- amorphous SiO2 with 4.1 OH/nm², reaction O-H* + Ta(NMe2)5 → O-Ta(NMe2)4* + HNMe2 (Ta(NMe2)5 = pentakis(dimethylamido)tantalum) at a full inhibitor layer of (dimethylamino)trimethylsilane (bound by SiMe3(NMe2) + H* → SiC3H9* + C2H7N; 2.8 per nm²), A = 1.45 nm² per cell: HSE06-D3(BJ)//r2SCAN+rVV10 (remark: not checked against measurements; a higher saddle may lie on the way; one patch of a glass that a learned potential made; the slab has a lower form) transition-state energy (relative to the separated reactants) 2.59 eV, activation barrier (from the adsorbed state) 3.30 eV, shift of the transition-state energy by the inhibitor (inhibited less uninhibited surface, each at its best site) 3.83 eV